Calculated properties

Formula	Space group	Case	Functional	Remark	Result
hexagonal zirconium	P6₃/mmc	brittle cleavage parallel to the (11-20) crystallographic plane, bulk interplanar distance at the cut d = 1.62 Å	r2SCAN+rVV10 on r2SCAN geometries	not checked against measurements; r2SCAN probably overstates the clean faces' magnetism	relaxed work of separation (both faces together, in the 1×1 cell) 3.90 J/m²; rigid work of separation (both faces together, unrelaxed) 4.12 J/m²; peak traction (in rigid separation, estimated at r2SCAN's peak opening) 18.2 GPa
polar orthorhombic (Pca21) Hf0.5Zr0.5O2	-	clamped to the polar phase's (101) plane at -3% biaxial strain, in its own lowest orientation, one quasi-random Hf16Zr16O64 cell	r²SCAN	not checked against measurements	shortest edge of the pseudocubic cell 4.899 Å; middle edge of the pseudocubic cell 5.073 Å; longest edge of the pseudocubic cell 5.266 Å
gaseous WOCl4(PMe3)	-	name: tetrachlorooxo(trimethylphosphine)tungsten	G0W0@ωB97X-D3(BJ)//ωB97X-D3(BJ)	not checked against measurements	binding energy of occupied level 7 (counted from the highest, with levels of like energy grouped) 11.5 eV; binding energy of occupied level 8 (counted from the highest, with levels of like energy grouped) 12.1 eV; binding energy of occupied level 9 (counted from the highest, with levels of like energy grouped) 12.4 eV; binding energy of occupied level 10 (counted from the highest, with levels of like energy grouped) 12.6 eV; binding energy of occupied level 11 (counted from the highest, with levels of like energy grouped) 12.9 eV; binding energy of occupied level 12 (counted from the highest, with levels of like energy grouped) 13.0 eV
monoclinic zirconium dioxide	P2₁/c	chlorine-strontium pair (Cl_O–Sr_Zr), most stable configuration of each charge state	DD-r2SCAN	not checked against measurements	lowest principal value of the elastic dipole (positive if it expands the crystal) (charge -1, Fermi level at the valence band top) 9.3 eV; middle principal value of the elastic dipole (positive if it expands the crystal) (charge -1, Fermi level at the valence band top) 24.1 eV; highest principal value of the elastic dipole (positive if it expands the crystal) (charge -1, Fermi level at the valence band top) 39.2 eV
Ga-Zn-O in the amorphous phase (Ga:Zn at. ratio 1:5)	-	O atom (bonded to 4 Zn; 3.42 Å from the defect) at an O vacancy holding one H (charge -1; as H on metal; the missing O was bonded to 4 Zn; nearest metals Zn at 1.6 Å, Zn at 1.8 Å, Zn at 2.1 Å, Zn at 2.3 Å and Zn at 3.1 Å)	HSE06 on r2SCAN geometries	such values missed their lab check; a learned potential made the glass; it may ionize in a larger cell; metals trap two of the electrons, and in HSE06 such forms are almost never as stable as charge +1	quadrupole coupling C_Q of ¹⁷O 2.41 MHz
WS2	-	recoiling W atom, 2H polytype, bonded to 6 S, 150-atom cell at 0 K, at r2SCAN+rVV10's lattice, kicked about 3° off the line of one of its bonds, away from that neighbour, 42° from pointing at a bonded neighbour, 47° from the c axis, on a line that passes 1.3 Å from the S atom 3.8 Å ahead	r2SCAN molecular dynamics	not checked against measurements	threshold displacement energy (for any lasting damage) 19.7 eV; threshold displacement energy (for a Frenkel pair, not necessarily of the struck atom) 19.7 eV
In-Zn-O in the amorphous phase (In:Zn at. ratio 1:1)	-	O atom (neighbours Zn at 1.95 Å (which has 4 O), Zn at 2.00 Å (5 O), In at 2.20 Å (6 O), In at 2.35 Å (6 O)), undefected host, quenched structure no. 6, broadening width 1 eV, energies corrected to reproduce the experimental peak in ZnO	r2SCAN with a full core hole	such values missed their lab check; a learned potential made the glass	onset of the O K-edge absorption (where the cross-section reaches 0.25 Mb) 531.64 eV; centroid of the O K-edge absorption (over 528 to 548 eV) 538.41 eV; peak energy of the O K-edge absorption (1st of 3 peaks) 534.1 eV; peak energy of the O K-edge absorption (2nd of 3 peaks) 540.2 eV; peak energy of the O K-edge absorption (3rd of 3 peaks) 543.3 eV
α-cristobalite SiO2(101) with 4.9 F per nm²	-	etch step (*O)3SiF + CF3(g) → (*O)2SiF(CF3) + *O• (CF3• breaking the Si-O back bond, from the Si side), 1.63 nm² cell	transition-state theory on HSE06-D3(BJ)//r2SCAN+rVV10 with a ωB97M-V cluster correction	r2SCAN+rVV10 missed its lab check on barriers; a lower path may exist; semilocal DFT tends to lower or remove radicals' barriers	log10 of the rate of crossing the barrier in s⁻¹ (from the gas at 1 Torr, per free site, 25 °C) -41.5; log10 of the rate of crossing the barrier in s⁻¹ (from the gas at 1 Torr, per free site, 250 °C) -22.9; log10 of the rate of crossing the barrier in s⁻¹ (from the gas at 1 Torr, per free site, 600 °C) -12.7; log10 of the rate constant of crossing the barrier in s⁻¹ (from the adsorbed state, 25 °C) -33.2; log10 of the rate constant of crossing the barrier in s⁻¹ (from the adsorbed state, 250 °C) -14.0
diffusion of the interstitial O along the coincidence interface of tetragonal MoSi2(110) with N-terminated TiN(111)	-	domain-matched at 4:9 surface unit cells, 0.1° twist, TiN carrying strains of 0.9% and 0.6%	r²SCAN	this method missed its lab check; an idealized interface	segregation energy from the same defect in bulk MoSi2 (negative if bound) -3.59 eV
bare wurtzite ZnO(10-10)	-	recoil ejection of O from the surface, kick along the outward normal to the O atom, which has 4 O-Zn bonds to the surface and lies 0.99 Å below the highest atom, 1.34 nm² cell at 0 K, one trajectory after a recoil of 8.016 eV	r2SCAN molecular dynamics	-	rise of the O (at 57.2 fs) 3.54 Å; rise of the O (at 74.89 fs) 4.04 Å
surface reaction H₂O_ads + I_ads → HI_ads + OH_ads on Al-terminated Ni₂Al₃(10-11)	-	-	rev-vdW-DF2	-	O-H distance in the transition state (breaking bond) 2.84 Å; H-I distance in the transition state (forming bond) 1.64 Å; magnitude of the transition state's imaginary frequency (rigid slab) 127 cm-1; net Bader charge on the adsorbate in the transition state -0.97 e; zero-point correction to the forward barrier -0.13 eV
amorphous phase of In-Ga-Zn-O with 4:1:1 cation stoichiometry	-	nearest metal to an H on metal at an O vacancy holding one H (charge +1)	r2SCAN ΔSCF	not checked against measurements; a learned potential made the glass; without the cell's charged background, about 0.2 eV higher per unit of positive charge	core-level Ga 2p binding-energy shift (relative to its element's mean in the defect-free film, mean over 6 sites where that is Ga) 0.16 eV; core-level Ga 2p binding-energy shift (relative to its element's mean in the defect-free film, lowest of 6 sites where that is Ga) -0.01 eV; core-level Ga 2p binding-energy shift (relative to its element's mean in the defect-free film, highest of 6 sites where that is Ga) 0.53 eV
zincblende Ge₀.₅Si₀.₅	-	cobalt at the silicon position (Co_Si), ordered cell, neutral defect with 1 unpaired spin	HSE06 (partly with r2SCAN force constants) + T-matrix	not checked against measurements; leaves out scattering by the defect's spin or reorientation; rough, as its electronic state depends on the k-points; the real, disordered material conducts heat much less well	lowest resonant phonon-scattering frequency (sharp or broad, from the scattering phase shifts) 1.9 THz
cubic cobalt	Fm-3m	C-N interstitial pair, 108-site cell, pair separation 2.65 Å, 2 common host neighbours, C with 6 and N with 6 Co neighbours	r²SCAN	-	change in the relaxation volume on pairing -0.3 Å³; largest displacement of a host atom 0.14 Å; Bader charge of C -0.93 e; shortest C-Co distance 1.84 Å; Bader charge of N -1.17 e; shortest N-Co distance 1.84 Å
cubic yttria	-	silicon-silicon pair (Si_Y–Si_Y), charge +1, spin 1/2, on the Y site with 6 O at a mean 2.28 Å and the Y site with 6 O at a mean 2.28 Å, about C1 symmetry, nucleus: Y with 6 O at 2.25 to 2.81 Å, 3.82 Å from the atom with the most spin	PBEsol on HSE06 geometries	hardly checked against measurements for such a metal; this charge is never the stable one; the orbital term is left out, and may be large; the isotropic part lacks core polarization	isotropic ⁸⁹Y hyperfine coupling a -63.6 MHz; axial ⁸⁹Y hyperfine coupling b (A∥ = a + 2b) -4.57 MHz
gaseous GeH(OMe)2	-	name: hydridodimethoxogermanium	binary-encounter-Bethe (BEB) theory on Hartree-Fock orbitals with an ωB97M-V threshold	this method missed its lab check	peak total electron-impact ionization cross section 11.8 Å²
antipolar HfO₂ (Pbca, No. 61) with 3.12% N occupancy of the anion positions and 1.56% of the O positions unoccupied to compensate	-	constrained to polar-phase (111) (ε_biaxial = +2%), own most stable orientation, Hf₃₂O₆₁N₂ per cell	PBEsol	not checked against measurements	shortest edge of the pseudocubic cell 5.045 Å; middle edge of the pseudocubic cell 5.108 Å; longest edge of the pseudocubic cell 5.255 Å
a single B adatom on Fe(100)	-	-	RPBE	-	distance to the nearest Fe atom (at the easiest hop's saddle) 1.90 Å; height above the clean surface's outermost atom (at the easiest hop's saddle) 0.22 Å; Bader charge (at the easiest hop's saddle) -0.49 e; magnitude of its Hirshfeld spin moment (at the easiest hop's saddle) 0.15 μB
Li/Si co-doped zinc-blende GaN (4.17% Li and 8.33% Si, as fractions of cation sites)	-	0 GPa, Ga₄₂Si₄Li₂N₄₈ quasirandom supercell, single configuration	LDA	not checked against measurements	energy relative to the wurtzite phase 38.6 meV per formula unit
copper solute at the Σ3[1-10](112) symmetrical tilt grain boundary in body-centered cubic tungsten	-	solute coverage of one atom per 0.74 nm²	PBEsol	only its sign in r2SCAN was checked against measurements	Rice-Wang change in the work of separation per solute atom (negative if embrittling) (solute left where the cleavage finds it) -1.02 eV
rutile tin dioxide	-	zinc at the tin position (Zn_Sn), net spin moment: 1 μB for charge -1, 0 μB for charge -2	HISS	from an extrapolated curve; such barriers missed their lab check, and real ones can be far lower	classical capture barrier from the configuration-coordinate curves (hole capture at charge -2) 0.07 eV
4H-SiC(0001), with one OH on each top Si atom	-	recoil ejection of Si(OH) from the surface, kick along the outward normal to the group Si(OH) as a whole, which has 3 Si-C bonds to the surface and whose Si lies 2.06 Å below the highest atom, 0.98 nm² cell at 0 K	r2SCAN+rVV10 on r2SCAN geometries	not checked against measurements	frozen-atom removal energy (to take neutral Si(OH) far away with every atom frozen) 10.48 eV
H_i defect in amorphous Ga-Zn oxide, cation ratio Ga:Zn = 5:1	-	sample #6, 174 atoms	r2SCAN + transition-state theory	a learned potential made the glass; the activation energy is too high, to judge by measurements	log10 of the defect's diffusivity in cm²/s (at 100 °C, Fermi level at the conduction band minimum, with trapping at charge -1) -23.3
amorphous Ga2O3	-	O atom (bonded to 3 Ga at 1.86 to 1.93 Å) (the lower in coupling of 2 such), defect-free, quenched sample 6	r²SCAN	such values missed their lab check; a learned potential made the glass	quadrupole coupling C_Q of ¹⁷O 5.44 MHz; field-gradient asymmetry η 0.29
vapor-phase protonolysis of Ir(acac)(CO)₂ with HBr, yielding IrBr(CO)₂ + 4-hydroxypent-3-en-2-one	-	Hacac: acetylacetone (enol), acac: acetylacetonate	r2SCAN-D4//ωB97X-D3(BJ)	the same calculation in ωB97M-V missed its lab check on activation energies; the saddle lies below the separated products	activation enthalpy at 298 K (from separated reactants, singlet path) 52.6 kJ/mol
monoclinic HfO2	P21/c	interstitial As, charge +3, no free-carrier scattering, 1e20 defects/cm³	HSE06 (partly with r2SCAN force constants) + T-matrix and Boltzmann transport	the same calculation in r2SCAN missed its lab check on dopants that give free carriers; the defect's scattering is probably a little low; the host's anharmonic force constants fit less well than usual	mean phonon-defect scattering rate (1.5 THz) 7.3 ns⁻¹; mean phonon-defect scattering rate (2 THz) 31 ns⁻¹; mean phonon-defect scattering rate (3 THz) 130 ns⁻¹; mean phonon-defect scattering rate (4 THz) 150 ns⁻¹; mean phonon-defect scattering rate (6 THz) 170 ns⁻¹; mean phonon-defect scattering rate (8 THz) 190 ns⁻¹
precursor complex in the gas-phase ligand metathesis of NbH₃F₂ with AlH₃ giving NbH₄F and AlH₂F	-	spin-zero state	ωB97M-V//ωB97X-D3(BJ)	not checked against measurements	enthalpy at 298 K relative to the separated reactants -107.5 kJ/mol
amorphous phase of In-Ga-Zn-O with 4:2:3 cation stoichiometry	-	Zn atom (neighbours O at 1.92, 2.00 and 2.06 Å; H at 1.64 Å; nearest metal Zn at 2.98 Å; 1.64 Å from the defect) at an O vacancy holding one H (charge -1; as H on metal; the missing O was bonded to 2 In and 2 Zn; nearest metals In at 1.7 Å, In at 2.1 Å, Zn at 2.3 Å, Zn at 2.3 Å and In at 3.2 Å)	r2SCAN ΔSCF	not checked against measurements; a learned potential made the glass; metals trap two of the electrons, and in HSE06 such forms are almost never as stable as charge +1; without the cell's charged background, about 0.2 eV higher per unit of positive charge	core-level Zn 2p binding-energy shift (relative to its element's mean in the defect-free film) -0.01 eV
SiI3CH3 adsorbed on Si/Ti-terminated C54-TiSi2(131) (axes a < b < c)	-	-	rev-vdW-DF2	an adsorbate has partly split; some starts fell apart, so it may be short-lived	shortest bond from adsorbate Si to surface Ti 2.67 Å; shortest bond from adsorbate I to surface Ti 2.77 Å; shortest bond from adsorbate I to surface Si 2.87 Å; C-H bond length within the adsorbate 1.10 Å; C-Si bond length within the adsorbate 1.91 Å; longest Si-I bond length within the adsorbate 3.08 Å
gaseous NiI	-	name: nickel monoiodide	binary-encounter-Bethe (BEB) theory on Hartree-Fock orbitals with an ωB97M-V threshold	not checked against measurements; its ionization threshold is unsure	electron-impact ionization rate coefficient (Maxwellian electrons, kT = 2 eV) 7.6e-16 m³/s; electron-impact ionization rate coefficient (Maxwellian electrons, kT = 3 eV) 4.5e-15 m³/s
amorphous In-Ga-Zn oxide (In:Ga:Zn = 3:2:1)	-	O atom (bonded to 2 In, 1 Ga and 1 Zn at 1.86 to 2.23 Å), defect-free, quenched sample 4	HSE06 on r2SCAN geometries	such values missed their lab check; a learned potential made the glass	quadrupole coupling C_Q of ¹⁷O -2.12 MHz
Ga-Zn-O in the amorphous phase (Ga:Zn at. ratio 2:1)	-	Zn atom (with a share of the trapped electrons; neighbours O at 2.10, 2.12 and 2.14 Å; nearest metal Ga at 2.43 Å; 4.0 Å from the defect) at interstitial H (charge -1; as a hydroxyl; nearest metals Ga at 2.4 Å, Zn at 2.7 Å, Ga at 2.8 Å, Ga at 3.0 Å and Ga at 3.0 Å)	r2SCAN ΔSCF	not checked against measurements; a learned potential made the glass; metals trap two of the electrons; without the cell's charged background, about 0.2 eV higher per unit of positive charge	core-level Zn 2p binding-energy shift (relative to its element's mean in the defect-free film) 0.15 eV